initially bare monoclinic HfO2(-111), then modified (O replaced by 2 Cl: 5.3 per nm²), recoil ejection of HfCl2 from the surface, kick along the outward normal to the group HfCl2 as a whole with ligands that it shared with its neighbours, which has 4 Hf-O and 2 Cl-Hf bonds to the surface and whose Hf lies 5.73 Å below the highest atom, 1.31 nm² cell at 0 K, one trajectory after a recoil of 19.99 eV, the departing fragment being the kicked atoms with any ligands that hung on them, less any that have broken away by r2SCAN molecular dynamics (remark: may be off, as the trajectory didn't conserve energy well) -> greatest force pulling the departing fragment back 7.28 eV/Å, rise of the departing fragment at the greatest force 0.73 Å
initially bare Al(111), then modified (added H: 14.5 per nm²), recoil ejection of AlH from the surface, kick along the outward normal to the group AlH as a whole, which has 3 Al-H bonds to the surface and whose Al lies 1.58 Å below the highest atom, 0.83 nm² cell at 0 K, one trajectory after a recoil of 4.146 eV, the departing fragment being the kicked atoms with any ligands that hung on them, less any that have broken away by r2SCAN molecular dynamics -> greatest force pulling the departing fragment back 2.89 eV/Å, rise of the departing fragment at the greatest force 1.10 Å